First-principles data

## Bi8Se5S [C2/m, No. 12]
r2SCAN+D3(BJ) results
remark: doubtful: it includes the strain energy of another functional's geometry
enthalpy of mixing ΔH_mix from the R-3m end members Bi4Se3 and Bi4S3: -1.307 meV/atom